Task: estimate the DFT-r2SCAN result for an O atom (bonded to 2 In, 1 Ga and 1 Zn at 1.86 to 2.49 Å) in amorphous InGaZnO4 of low density (5.53 g/cm³) (defect-free, quenched sample 1) (remark: such values missed their lab check; a learned potential made the glass).
Answer: ¹⁷O quadrupole coupling constant (C_Q) 3.69 MHz and quadrupole asymmetry parameter η 0.59

Task: estimate the DFT-r2SCAN result for an O atom (bonded to 2 In and 2 Zn; 3.03 Å from the defect) at an O vacancy (charge +2; the missing O was bonded to 1 In, 1 Ga and 2 Zn; nearest metals Zn at 1.8 Å, In at 2.3 Å, Zn at 2.5 Å, Zn at 3.0 Å and Ga at 3.1 Å) in a-In–Ga–Zn–O with cation ratio In:Ga:Zn = 1:1:2 (remark: such values missed their lab check; a learned potential made the glass; includes a lasting rearrangement of the glass; the sign means little, as η is near 1).
Answer: ¹⁷O quadrupole coupling constant (C_Q) 2.55 MHz and quadrupole asymmetry parameter η 0.98

Task: estimate the HSE06 on r²SCAN geometries result for an O atom (bonded to 2 Ga and 2 Zn at 1.87 to 2.15 Å) in a-In–Ga–Zn–O with cation ratio In:Ga:Zn = 1:2:1 (pristine, quenched model 4) (remark: such values missed their lab check; a learned potential made the glass).
Answer: ¹⁷O quadrupole coupling constant (C_Q) -3.92 MHz

Q: What does r²SCAN with semicore states give for an O atom (bonded to 3 In at 2.04 to 2.11 Å) in a-In–Ga–Zn–O with cation ratio In:Ga:Zn = 2:1:1 (pristine, quenched model 6) (remark: such values missed their lab check; a learned potential made the glass)?
A: The ¹⁷O quadrupole coupling constant (C_Q) is 5.04 MHz.

Q: What does LAK on r²SCAN geometries give for an O atom (neighbours Zn at 1.87 Å (which has 4 O), Zn at 1.97 Å (4 O), In at 2.03 Å (5 O); 3.18 Å from the defect) at an O vacancy (charge +2; the missing O was bonded to 2 In and 2 Zn; nearest metals In at 2.0 Å, In at 2.2 Å, Zn at 2.7 Å, Zn at 3.2 Å and Zn at 3.7 Å) in a-In–Ga–Zn–O with cation ratio In:Ga:Zn = 1:3:2 (remark: such values missed their lab check; a learned potential made the glass)?
A: The ¹⁷O quadrupole coupling constant (C_Q) is -3.20 MHz and the quadrupole asymmetry parameter η is 0.78.

Task: estimate the HSE06 on r²SCAN geometries result for an O atom (bonded to 2 In and 1 Ga; 3.74 Å from the defect) at interstitial H (charge -1; as H on metal; nearest metals Zn at 1.8 Å, In at 1.9 Å, In at 2.8 Å, Zn at 3.1 Å and Ga at 3.3 Å) in a-In–Ga–Zn–O with cation ratio In:Ga:Zn = 3:1:2 (remark: such values missed their lab check; a learned potential made the glass; usually not the lowest form at this charge).
Answer: ¹⁷O quadrupole coupling constant (C_Q) 5.34 MHz

Task: estimate the HSE06 on r²SCAN geometries result for an O atom (bonded to 2 In and 1 Ga; 3.11 Å from the defect) at interstitial H (charge -1; as a hydroxyl; nearest metals Ga at 2.5 Å, In at 2.7 Å, Ga at 2.8 Å, In at 3.1 Å and Ga at 3.3 Å) in amorphous oxide of In and Ga in the atomic ratio 1:1 (remark: such values missed their lab check; a learned potential made the glass; it may ionize in a larger cell; metals trap two of the electrons, and in HSE06 such forms are almost never as stable as charge +1; includes a lasting rearrangement of the glass).
Answer: ¹⁷O quadrupole coupling constant (C_Q) 5.41 MHz

Task: estimate the DFT-r2SCAN result for an O atom (bonded to 4 Ga; 3.58 Å from the defect) at an O vacancy holding one H (charge -1; as H on metal; the missing O was bonded to 2 Ga and 1 Zn; nearest metals Ga at 1.2 Å, Ga at 1.8 Å, Zn at 2.5 Å, Ga at 3.3 Å and Ga at 3.3 Å) in amorphous oxide of Ga and Zn in the atomic ratio 5:1 (remark: such values missed their lab check; a learned potential made the glass; metals trap two of the electrons, and in HSE06 such forms are almost never as stable as charge +1; the sign means little, as η is near 1).
Answer: ¹⁷O quadrupole coupling constant (C_Q) 1.35 MHz and quadrupole asymmetry parameter η 0.91

Q: What does HSE06 on r²SCAN geometries give for an O atom (bonded to 4 In; 2.87 Å from the defect) at interstitial H (charge -1; as H on metal; nearest metals In at 1.8 Å, In at 2.1 Å, Ga at 2.9 Å, In at 3.6 Å and In at 3.7 Å) in a-In–Ga–Zn–O with cation ratio In:Ga:Zn = 10:1:1 (remark: such values missed their lab check; a learned potential made the glass; usually not the lowest form at this charge; the sign means little, as η is near 1)?
A: The ¹⁷O quadrupole coupling constant (C_Q) is -2.27 MHz.

Q: What does DFT-r2SCAN give for an O atom (bonded to 3 In and 1 Ga at 1.91 to 2.36 Å) in amorphous oxide of In and Ga in the atomic ratio 3:1 (pristine, quenched model 1) (remark: such values missed their lab check; a learned potential made the glass)?
A: The ¹⁷O quadrupole coupling constant (C_Q) is 3.60 MHz and the quadrupole asymmetry parameter η is 0.58.